Crystal  Space group  System  Theory  Result  observed
LaRh2Zn5  Immm, orthorhombic  -  r2SCAN meta-GGA  atomic volume 17.4 Å3/atom  -
LaCoC  P21/c  (010) surface, 9.3 Å film  DFT (PBEsol)  density of states N(E) averaged over approximately E_F ± 0.2 eV 0.546 states/eV per atom  -
SnO2  Pnma, orthorhombic  (001) face, 11.3 Å slab  r²SCAN+D3(BJ)  valence band maximum below the vacuum level 8.47 eV  SnO2 (P42/mnm): ionisation energy = 7.9 eV
ZrNbRuC  P-6m2, hexagonal  Nb-site W, substitution level 1/8  MS1  density of states N(E) averaged over approximately E_F ± 0.4 eV 0.604 states/eV per atom  -